Simulation summary

With PBEsol+U, we obtain for BeCaN4Si2 (I-4) an orientationally averaged electronic relative permittivity ε_r,∞ of 5.164, an isotropically averaged refractive index n(λ → ∞) of 2.272 and an extraordinary minus ordinary refractive index of -0.011.
With r2SCAN+D3(BJ), we obtain for NaYAs2O7 (C2) an orientationally averaged electronic relative permittivity ε_r,∞ of 2.896 and an isotropically averaged refractive index n(λ → ∞) of 1.702.
Calculations on K2Al2SeS3 (P1) with DFT-PBEsol yield an orientationally averaged electronic relative permittivity ε_r,∞ of 3.292 and an isotropically averaged refractive index n(λ → ∞) of 1.814.
Calculations on Cd3MgSSe3 (R3m) with DFT-PBEsol (remark: doubtful) yield an orientationally averaged electronic relative permittivity ε_r,∞ of 6.614 and an isotropically averaged refractive index n(λ → ∞) of 2.572.
With DFT-PBEsol, we obtain for CuInGeS4 (I-4) (on the lattice of CuInSiS4) (remark: doubtful) an orientationally averaged electronic relative permittivity ε_r,∞ of 7.928 and an isotropically averaged refractive index n(λ → ∞) of 2.816.
With r2SCAN+D3(BJ)-ATM, we obtain for Ga4P4SZn (R3m) ((11-20) plane strained biaxially by +1.5%) an orientationally averaged electronic relative permittivity ε_r,∞ of 8.635 and an isotropically averaged refractive index n(λ → ∞) of 2.939.
Calculations on LaO9Sr3Y3 (R3) with r2SCAN+D3(BJ)-ATM yield an orientationally averaged electronic relative permittivity ε_r,∞ of 3.697, an isotropically averaged refractive index n(λ → ∞) of 1.923 and an extraordinary minus ordinary refractive index of 0.018.
With DFT-PBEsol, we obtain for In2MgS4 (I-4) an orientationally averaged electronic relative permittivity ε_r,∞ of 5.565, an isotropically averaged refractive index n(λ → ∞) of 2.359 and an extraordinary minus ordinary refractive index of 0.051.
With DFT-PBEsol, we obtain for BeCd2Te5Zn2 (Imm2) (remark: doubtful) an orientationally averaged electronic relative permittivity ε_r,∞ of 8.740 and an isotropically averaged refractive index n(λ → ∞) of 2.956.
Calculations on Li2CdSnSe2Te2 (C2) with DFT-PBEsol (remark: doubtful) yield an orientationally averaged electronic relative permittivity ε_r,∞ of 7.656 and an isotropically averaged refractive index n(λ → ∞) of 2.767.
With DFT-PBEsol, we obtain for CN2Si (Pmn2_1) an orientationally averaged electronic relative permittivity ε_r,∞ of 5.687 and an isotropically averaged refractive index n(λ → ∞) of 2.385.
Calculations on SrS2 (C2/c) with DFT (r2SCAN) yield an orientationally averaged electronic relative permittivity ε_r,∞ of 4.909 and an isotropically averaged refractive index n(λ → ∞) of 2.216.
Calculations on Ac2Cl2SSe (P-4m2) with DFT (r2SCAN) yield an orientationally averaged electronic relative permittivity ε_r,∞ of 4.446, an isotropically averaged refractive index n(λ → ∞) of 2.108 and an extraordinary minus ordinary refractive index of 0.001.
With DFT-PBEsol, we obtain for Ca2O7SrTi2 (I4/mmm) an orientationally averaged electronic relative permittivity ε_r,∞ of 5.497, an isotropically averaged refractive index n(λ → ∞) of 2.345, an extraordinary minus ordinary refractive index of -0.026 and a lowest zone-center optical phonon frequency (negative if imaginary) of 23.34 cm^-1.
With DFT (r2SCAN), we obtain for BiI2PS2 (Pm) an orientationally averaged electronic relative permittivity ε_r,∞ of 9.168 and an isotropically averaged refractive index n(λ → ∞) of 3.028.
Calculations on tetragonal SrHfO3 (I4/mcm) with DFT (r2SCAN) yield an orientationally averaged electronic relative permittivity ε_r,∞ of 4.084, an isotropically averaged refractive index n(λ → ∞) of 2.021 and an extraordinary minus ordinary refractive index of 0.027.